Simulation summary

tetragonal AlHfN (P4/nmm) was studied in BEEF-vdW, where its K$_{0}$ equals 134 GPa. KFeO3 (Pm-3m) was studied in DFT-r2SCAN, where its K$_{0}$ equals 135 GPa.